DFT results

trigonal KGaAsH in P3m1, #156 by r²SCAN => energy above the hull (EAH) 0.0 meV/atom, energy of cohesion 2.73 eV per atom, calculated density 3.62 g/cm³
monoclinic C6H8N2O2 in P21/c, #14 by r²SCAN+rVV10 => energy above the hull (EAH) 370 meV/atom, energy of cohesion 4.57 eV per atom, calculated density 1.56 g/cm³
triclinic C10H14CdN4O4 in P-1, #2 by r²SCAN+rVV10 shifted to the HSE06 gap => absorption threshold for vertical transitions at α = 1 μm⁻¹ 6.02 eV, theoretical excess of the optical onset over the energy gap 0.03 eV, absorption threshold for vertical transitions at α = 10 μm⁻¹ 6.24 eV, direct absorption coefficient at 589 nm 0.00 per μm, maximum theoretical PV efficiency for a 0.5-micrometer-thick absorber (direct absorption only) 0.0 %
Bi2GeSe4 in R-3m by r²SCAN+rVV10 => conduction-band effective mass 0.20 m₀